First-principles data

| compound | symmetry | system | theory | remark | result |
|---|---|---|---|---|---|
| SnGeBi₂Se₅ | #8 | (010) surface plane, 5.8 Å thick | SCAN+rVV10 | - | ionization potential (IP) 4.97 eV |
| RuPt2Al4 | R-3m | Co substituting for Pt, 1 in 8 | r2SCAN+rVV10 | doubtful | substitutional energy 2.16 eV |
| Mo₂Nb₂O₁₁ | #166 | - | rVV10 | - | min. optical phonon freq. at Γ (imag. as negative) -27.94 cm^-1 |
| Hf3ZrRh2 | P4mm | W substituting for Zr, 1 in 4 | DFT (r2SCAN) | - | density of states N(E) averaged over approximately E_F ± 0.4 eV 0.660 states/eV per atom |
| SnS | P21/m | Te substituting for S, 1 in 16 | hybrid DFT (HSE06) | doubtful: it includes the strain energy of another functional's geometry | substitutional energy 0.59 eV |
| Co₄HfGe₆ | #121 | (001) surface plane, 12.8 Å thick | r2SCAN+rVV10 | doubtful: it includes the strain energy of another functional's geometry | surface energy γ 1.56 J/m^2 |
| In₃Sr₇O₂ | #10 | In-site Ge (next to 2 In and 10 Sr), sublattice concentration 1/6 | DFT (PBEsol) | - | density of states N(E) averaged over approximately E_F ± 0.4 eV 0.391 states/eV per atom |
| GaAu₂Ba₅ | #69 | Au-site Cu, sublattice concentration 1/8 | BEEF-vdW | doubtful: it includes the strain energy of another functional's geometry | substitutional energy 1.43 eV |
| SnSrF₆ | #225 | (001) surface plane, 8.7 Å thick | r2SCAN+D3(BJ) | - | surface energy γ 0.34 J/m^2 |
| ZnMo₂Ti₃ | #123 | (101) surface plane, 12.0 Å thick | r2SCAN+SOC | - | workfunction 3.41 eV |
| CuIr₃Hf₄ | #25 | Cu-site Mn, sublattice concentration 1/4 | r2SCAN+rVV10 | doubtful: it includes the strain energy of another functional's geometry | substitutional energy 1.39 eV |
| ScRbS₂ | - | (112̄0) slab, t ≈ 10 Å, outermost Rb atoms replaced with K | DFT (PBEsol) | - | mean nearest-neighbour (NN) spacing 2.673 Å; height difference Δz between the highest and lowest atoms 8.291 Å; substituent–host NN distance in the slab 3.384 Å |